DFT results

Formula & System & Functional & Remark & Stable charge with the Fermi level at the VBM of amorphous In3GaZn2O8 [e] & Stable charge with the Fermi level at the CBM of amorphous In3GaZn2O8 [e] \\
\hline
an O vacancy near the interface of amorphous HfO2 on amorphous In3GaZn2O8 & 0.5 Å into the amorphous In3GaZn2O8 from interface 1 & TASK & one site in one model; shallow levels aren't counted; a lower structure may be missing & 2 & 0.00 \\